Cd3Hg2ZnTe6 (No. 6), neutral point defect Te_{i}, relative to the pure elements, supercell of 24 atoms | DFT-r2SCAN (remark: doubtful: the cell, or its vacuum, may be too small for this result) | formation energy E_f 1.5 eV
Ag2RhCl6 (No. 148), neutral point defect Vac_{Ag}, relative to the pure elements, supercell of 36 atoms | HSE06+D3(BJ) (remark: doubtful: it includes the strain energy of another functional's geometry) | formation energy E_f 1.5 eV